Calculations on neutral antisite Ti on the Pd sublattice (site 3 of 3) in trigonal Pd3Se2Te8Ti2 (#156) (45-atom simulation cell, with respect to the elemental phases) with rVV10 yield an E_form of -0.93 eV.
With MS-B86bl, we obtain for Co16Ga15Ni (Fm-3m) an average DOS within approximately ±0.4 eV of the Fermi level of 0.578 states/eV per atom.
Calculations on Ti at the Rh position in rhombohedral AcH6Rh (#166) (1/4 substitution) with HSE06 yield a calculated E_LUMO − E_HOMO of 1.780 eV, a M_tot per cell of 1 μ_B and a max. atomic spin moment ms of 0.565 μ_B.
Calculations on Rh substituting for Hf in monoclinic HfO2 (P21/c) (1 in 8) with r²SCAN+rVV10 yield a M_tot per cell of 1 μ_B and a max. atomic spin moment ms of 0.502 μ_B.
With HSE06, we obtain for Ti at the Sc position (site 1 of 2) in rhombohedral GaO3Sc (#146) (1/8 substitution) a lattice parameter a of 5.138 angstrom, a length of lattice vector c of 14.74 angstrom, a doped-site bond distance d_avg, averaged over the 6 nearest neighbours of 2.068 angstrom and a ΔV_atom/V_atom of -0.282 %.
With r2SCAN, we obtain for RuRh4Ni (Pm) a magnetic moment per atom of 0.27 Bohr magnetons per atom.
Calculations on monoclinic Pb3S2Se (010) (#15) (6.3 Å slab) with GAM yield an E_vac − EF of 4.20 eV.
Calculations on orthorhombic MnTiV2 (#71) with PBEsol yield a lowest ω_opt(Γ) (< 0 if imaginary) of 194.5 cm^-1.